ScGa intermetallic (Cmcm) was studied in DFT-PBEsol, where its E<sub>f</sub> equals -0.6 eV/atom.
Zn3SeS2 (Cc) was studied in DFT (r2SCAN), where its E<sub>f</sub> equals -0.9 eV/atom.
Sc4SeS4 (C2/m) was studied in DFT (r2SCAN), where its E<sub>f</sub> equals -2.1 eV/atom.
Within HSEsol, RuZn<sub>8</sub>Si<sub>7</sub>Sb<sub>16</sub> (I-4) is found to have an E<sub>f</sub> of 0.0 eV/atom.
Within r2SCAN+rVV10, α-zirconium monosilicide is found to have an E<sub>f</sub> of -1.0 eV/atom. When it is measured, the formation enthalpy is -35 kcal/mol (B27 orthorhombic).
La<sub>3</sub>In<sub>5</sub> intermetallic (Cmcm) was studied in r2SCAN+rVV10, where its E<sub>f</sub> equals -0.7 eV/atom.
Within DFT (r2SCAN), copper (Pm-3m) (NM calculation) is found to have an E<sub>f</sub> of 0.0 eV/atom.
Within r2SCAN+rVV10, telluronevskite (Bi<sub>3</sub>TeSe<sub>2</sub>) is found to have an E<sub>f</sub> of -0.3 eV/atom.
Within DFT-PBEsol, PbCu<sub>2</sub>SiS<sub>4</sub> (P3<sub>2</sub>21) is found to have an E<sub>f</sub> of -0.5 eV/atom.
SrPbGeO<sub>4</sub> (P2<sub>1</sub>2<sub>1</sub>2<sub>1</sub>) was studied in hybrid DFT (HSE06), where its E<sub>f</sub> equals -2.0 eV/atom.
Within DFT-PBEsol, Cr2AlC MAX phase (P63/mmc) is found to have an E<sub>f</sub> of -0.2 eV/atom.
Within r2SCAN+D4, NbTeSe (P21/m) is found to have an E<sub>f</sub> of -0.7 eV/atom.
FeSb<sub>3</sub>O<sub>6</sub> (Cmc2<sub>1</sub>) was studied in r2SCAN+U, where its E<sub>f</sub> equals -1.4 eV/atom.
Ta5Rh (C2/m) was studied in DFT (r2SCAN), where its E<sub>f</sub> equals -0.2 eV/atom.
BaRh<sub>3</sub>Pb<sub>2</sub> intermetallic (P6/mmm) was studied in DFT (r2SCAN), where its E<sub>f</sub> equals -0.3 eV/atom.
Within DFT (r2SCAN), the zinc iron chromium oxide Zn<sub>2</sub>FeCr<sub>3</sub>O<sub>8</sub> (R-3m) is found to have an E<sub>f</sub> of -2.1 eV/atom.
ThFe<sub>2</sub>Co<sub>3</sub> intermetallic (Cmmm) was studied in DFT (r2SCAN), where its E<sub>f</sub> equals -0.1 eV/atom.
Ca<sub>2</sub>Ir intermetallic (Fm-3m) was studied in DFT (r2SCAN), where its E<sub>f</sub> equals -0.2 eV/atom.
CrCd4In7Sn4As16 (I-4) was studied in r2SCANh, where its E<sub>f</sub> equals -0.3 eV/atom.
Within DFT (r2SCAN), TcFe<sub>12</sub> intermetallic (R-3) is found to have an E<sub>f</sub> of 0.0 eV/atom.
tetragonal barium tetrafluorostannate was studied in r2SCAN+rVV10, where its E<sub>f</sub> equals -3.4 eV/atom.
Within r2SCAN+U, the strontium tin vanadium oxide Sr<sub>16</sub>SnV<sub>7</sub>O<sub>32</sub> (P-1) is found to have an E<sub>f</sub> of -3.0 eV/atom.
the potassium samarium oxide KSmO<sub>2</sub> (R-3m) was studied in DFT (r2SCAN), where its E<sub>f</sub> equals -2.9 eV/atom.
Within DFT (r2SCAN), ThOs2Ge2 (I4/mmm) is found to have an E<sub>f</sub> of -0.5 eV/atom.